DFT results

| Compound | Space group | System | Theory | Result |
|---|---|---|---|---|
| BaAl2 | Fd-3m | using the CaAl2 cell parameters | DFT (r2SCAN) | average nearest-neighbour interatomic distance 2.986 Å; mean distance between the barium site and the 16 closest atoms 3.347 Å |
| BaSrRu2O6 | Amm2 | +1% uniaxial strain along [001], other dimensions held | DFT (PBEsol) | average nearest-neighbour interatomic distance 2.114 Å; shortest Ru–X distance (X in the first shell) 1.937 Å; first-shell Ru bond distance (max.) 2.047 Å |